DFT results

compound & case & method & remark & result \\
\hline
Mo–H bond scission of MoH* to Mo* + H* over Mo(111) & - & harmonic transition-state theory on r2SCAN+rVV10//rev-vdW-DF2 & the same calculation in rev-vdW-DF2 missed its lab check on barriers & 200 °C forward rate constant, log10(k/s⁻¹) 10.4; 300 °C forward rate constant, log10(k/s⁻¹) 10.9; 400 °C forward rate constant, log10(k/s⁻¹) 11.2; log10(k$_{rev}$/s⁻¹) at 300 °C, per site at unit coverages 11.3 \\
conversion of the ring species cyclo[C(CHCH$_{3}$)CHCHCHCHCH]* to cyclo[C(CHCH$_{2}$)CHCHCHCHCH]* with release of H* onto Ru(10-11) & - & harmonic transition-state theory on RPBE//rev-vdW-DF2 & - & 200 °C forward rate constant, log10(k/s⁻¹) 8.6; 300 °C forward rate constant, log10(k/s⁻¹) 9.4; 400 °C forward rate constant, log10(k/s⁻¹) 9.9; log10(k$_{rev}$/s⁻¹) at 300 °C, per site at unit coverages 5.8 \\
the reaction RhCp(CO)2* → Rh(cyclo[CCHCHCHCH])(CO)2* + H* on Rh(111) precovered with 5.1 O per nm² & 1.57 nm² cell & harmonic transition-state theory on optB88-vdW//rev-vdW-DF2 & the same calculation in rev-vdW-DF2 missed its lab check on clean surfaces' barriers; may be too fast, as any rise to the separated fragments isn't counted & 200 °C forward rate constant, log10(k/s⁻¹) 0.6; 300 °C forward rate constant, log10(k/s⁻¹) 2.7; 400 °C forward rate constant, log10(k/s⁻¹) 4.2; log10 of the probability of reaction per impinging gas molecule at 300 °C, provided the layer does not block it 0.0 \\
surface dissociation step AlHI* + * → AlH* + I* on Al/Sc-terminated Al$_{3}$Sc(111) & - & harmonic transition-state theory on RPBE//rev-vdW-DF2 & - & 200 °C forward rate constant, log10(k/s⁻¹) 10.8; 300 °C forward rate constant, log10(k/s⁻¹) 11.2; 400 °C forward rate constant, log10(k/s⁻¹) 11.5; log10(k$_{rev}$/s⁻¹) at 300 °C, per site at unit coverages 11.0 \\
the reaction Ir(CH2CHCH2)* → Ir* + CH2CHCH2* on Ir(111) & - & harmonic transition-state theory on RPBE//rev-vdW-DF2 & - & 200 °C forward rate constant, log10(k/s⁻¹) -4.6; 300 °C forward rate constant, log10(k/s⁻¹) -1.7; 400 °C forward rate constant, log10(k/s⁻¹) 0.3; log10(k$_{rev}$/s⁻¹) at 300 °C, per site at unit coverages 8.0 \\